DFT results

Q: What does r2SCAN+D3(BJ) give for Ta3Pd2Zn (P4mm)?
A: The ΔEf is -0.25 eV/atom.

Task: estimate the HSE12s result for MgZnGe2P4 (I-4).
Answer: calculated energy band gap 2.05 eV

Task: estimate the optPBE-vdW result for hafnium tantalum nickel silicide (HfTaNi4Si4) (Cmmm) (remark: without LO-TO splitting).
Answer: highest-frequency Γ mode without LO–TO splitting 522 cm⁻¹

Task: estimate the SevenNet-l3i5 (machine-learned potential) result for InGaAl4N3P3 (Cm) (under uniaxial strain of +1.5% in the [100] direction).
Answer: elastic strain energy 1.088 meV per atom and tension-positive uniaxial stress 1.476 GPa

Q: What does DFT-r2SCAN give for intermetallic Mn2FePb (F-43m) (remark: not the ground state)?
A: The crystal density is 9.305 g/cm^3, the average distance from each atom to its closest neighbor is 2.786 angstrom, the a is 6.433 angstrom and the average nearest-neighbor distance at the 8-coordinate Pb site is 2.786 angstrom.

Task: estimate the DFT-PBEsol result for AgCd2GaTe4 (I-42m).
Answer: lowest ω_opt(Γ) (< 0 if imaginary) 32.35 cm⁻¹, directionally averaged lattice thermal conductivity κL at 300 K 3.075 W/(m K), lattice thermal conductivity κ⊥ (normal to c) at 300 K 3.083 W/(m K), c-axis lattice thermal conductivity at 300 K 3.058 W/(m K) and lattice thermal conductivity (κxx + κyy + κzz)/3 at 300 K with one isotope per element 3.105 W/(m K)

Q: What does rMS-RPBEl give for Cu2InGaSe4 (I-42m)?
A: The ΔEf is -0.37 eV/atom.

Q: What does MACE-MPA-0 (machine-learned potential) give for Ca2LaNbO6 (I4/m)?
A: The ΔEf is -3.04 eV/atom.

Q: What does DFT-PBEsol give for francium silver gold sulfide (Fr2AgAu5S4) (P-1)?
A: The electron effective mass m* is 0.33 mₑ.

Task: estimate the r2SCAN+D3(BJ) result for Au4S4IBr3 (P1).
Answer: atomic volume 25.9 A^3/atom

Task: estimate the TASK result for ordered CaTe0.25Se0.75 (R-3m).
Answer: mh* (harmonic average over directions) 0.567 mₑ

Q: What does DFT-r2SCAN give for Ba4OSe3 (R-3m)?
A: The crystal density is 5.175 g/cm^3, the average distance from each atom to its closest neighbor is 3.148 angstrom, the a is 4.482 angstrom, the unit-cell parameter c is 44.40 angstrom and the average nearest-neighbor distance at the 6-coordinate O site is 2.949 angstrom.

Task: estimate the vdW-DF2 result for HgBe3S3Se (R3m) (under uniaxial strain of -2% in the [11-20] direction).
Answer: calculated smallest valence-to-conduction band gap at the same k-point 0.693 eV

Task: estimate the DFT-r2SCAN result for CaPbF6 (Fm-3m) (at 4 GPa).
Answer: calculated energy band gap 4.88 eV

Q: What does DFT-PBEsol give for vanadium aluminum carbide (VAlC2) (P3m1)?
A: The density of states N(E) averaged over approximately EF ± 0.2 eV is 0.403 states/eV per atom, the average band velocity magnitude at EF is 3.443 10⁵ m/s, the G_VRH is 70.97 GPa, the VRH Young's modulus is 189.1 GPa, the C11 is 297.0 GPa and the C12 is 208.0 GPa.

Task: estimate the MS-B86bl result for intermetallic Mo3CuAl4 (P4/mmm).
Answer: calculated energy band gap 0.00 eV

Q: What does DFT-r2SCAN give for lanthanum gold zinc silicide (La2AuZnSi2) (P-6m2)?
A: The incompressibility is 87 GPa.

Task: estimate the r2SCAN+rVV10 result for intermetallic FeAl2 (Fddd).
Answer: ΔEf -0.18 eV/atom
As measured, FeAl2 (P-1) has a formation enthalpy of -81.46 kJ/mol, or -0.2814 eV/atom (298 K).

Q: What does DFT (LDA) give for intermetallic WCo (Pmma)?
A: The atomic volume is 12.4 A^3/atom.

Task: estimate the RPA@PBEsol result for intermetallic ScMnNi4 (F-43m) (remark: doubtful: it includes the strain energy of another functional's geometry).
Answer: ΔEf -0.34 eV/atom

Task: estimate the DFT-HSE06 result for InAl5As3P3 (P3m1) (remark: without LO-TO splitting).
Answer: highest-frequency Γ mode without LO–TO splitting 468 cm⁻¹

Task: estimate the PET-OMAD-S (machine-learned potential) result for fluorite-type PtIn2 (remark: without LO-TO splitting).
Answer: highest-frequency Γ mode without LO–TO splitting 137 cm⁻¹

Task: estimate the DFT (LDA) result for intermetallic Ca3Zn (Pm-3m) (remark: doubtful).
Answer: average band velocity magnitude at EF 2.370 10⁵ m/s

Q: What does DFT-r2SCAN give for potassium lithium beryllium telluride (KLiBeTe2) (P3m1)?
A: The crystal density is 3.788 g/cm^3, the average distance from each atom to its closest neighbor is 2.715 angstrom, the a is 4.381 angstrom, the unit-cell parameter c is 8.181 angstrom and the average nearest-neighbor distance at the 4-coordinate Be site is 2.628 angstrom.

Task: estimate the DFT-PBEsol result for strontium magnesium zinc silicide (SrMgZnSi2) (I-4m2).
Answer: lowest ω_opt(Γ) (< 0 if imaginary) 96.10 cm⁻¹, basal-plane resistivity due to electron-phonon scattering at 300 K 39.01 uOhm cm, e-ph resistivity at 300 K (I ∥ c) 38.32 uOhm cm, electron-phonon coupling parameter 0.322 and conduction-electron mean free path at 300 K 8.445 nm

Task: estimate the PET-OMat-S (machine-learned potential) result for CdHgZn2Te3Se (Cm).
Answer: ΔEf -0.41 eV/atom

Task: estimate the DFT-HSE06 result for rubidium lithium fluoride (RbLi2F3) (I4/mmm).
Answer: electron effective mass m* 0.56 mₑ

Task: estimate the GAM result for intermetallic Ir4NiAu (P4/mmm).
Answer: density of states N(E) averaged over approximately EF ± 0.2 eV 1.308 states/eV per atom

Task: estimate the PET-OMat-S (machine-learned potential) result for magnesium vanadium oxide (Mg4VO5) (I4/m) (remark: not the ground state).
Answer: atomic volume 9.9 A^3/atom

Q: What does DFT-r2SCAN give for Ti3TaIn2 (P4/mmm) (remark: without LO-TO splitting)?
A: The highest-frequency Γ mode without LO–TO splitting is 250 cm⁻¹.

Q: What does DFT-PBEsol give for AcAgOSe (P4/nmm)?
A: The atomic volume is 20.4 A^3/atom.

Task: estimate the DFT (LDA) result for LaFeMoC2 (I-4m2).
Answer: density of states N(E) averaged over approximately EF ± 0.4 eV 0.676 states/eV per atom